Simulation summary

At the r2SCAN level, LaAu2InSi (space group P4/nmm) shows a K$_0$ of 100 GPa. According to r2SCAN, Y7Fe2Se2 (space group Imm2) has a K$_0$ of 59 GPa. At the r2SCAN level, LaNi$_4$Ga$_6$ (space group P$\bar{6}$m2) shows a K$_0$ of 125 GPa. According to r2SCAN, VFePd$_2$ (space group P4/mmm) has a K$_0$ of 172 GPa. At the r2SCAN level, anatase HfO$_2$ shows a K$_0$ of 195 GPa. Experimentally, HfO2 (PbCl2 type, Pnma) has a bulk modulus of 340 GPa. At the r2SCAN+rVV10 level, TlSmTe$_2$ (space group R$\bar{3}$m) shows a K$_0$ of 35 GPa. According to r2SCAN+rVV10, Ta2VSe4S2 (space group R3m) has a K$_0$ of 48 GPa. According to r2SCAN, AgBiF$_4$ (space group P4/mmm) has a K$_0$ of 81 GPa. According to r2SCAN+rVV10, NbOI$_3$ (space group C2) has a K$_0$ of 17 GPa. According to r2SCAN, ordered NbGe$_{0.5}$Si$_{0.5}$Sb (space group P$\bar{4}$m2) has a K$_0$ of 137 GPa. At the r2SCAN level, Ni$_2$GaSi$_3$ (space group C222$_1$) shows a K$_0$ of 164 GPa. According to r2SCAN, PuH$_2$ (space group Fm$\bar{3}$m) has a K$_0$ of 70 GPa. At the r2SCAN level, TaH (space group Cccm) shows a K$_0$ of 215 GPa. According to r2SCAN+rVV10, GaSn$_2$Bi (space group P4/mmm) has a K$_0$ of 52 GPa. According to r2SCAN, SnF$_3$ (space group C2/c) has a K$_0$ of 14 GPa. At the r2SCAN+rVV10 level, alumohydrocalcite (CaAl$_2$(CO$_3$)$_2$(OH)$_4$·4H$_2$O) shows a K$_0$ of 56 GPa.